DFT results

According to HSE06 on r2SCAN geometries, an O atom (bonded to 1 In, 1 Ga and 2 Zn; 3.59 Å from the defect) at an O vacancy (charge +2; the missing O was bonded to 2 In and 2 Zn; nearest metals Zn at 1.9 Å, Zn at 2.3 Å, In at 2.3 Å, In at 3.0 Å and Zn at 3.3 Å) in InGaZnO4 (amorphous, low density, 4.75 g/cm³) (remark: such values missed their lab check; a learned potential made the glass; the structure isn't a minimum in HSE06; includes a lasting rearrangement of the glass) has a ¹⁷O quadrupolar coupling constant C_Q of 4.26 MHz.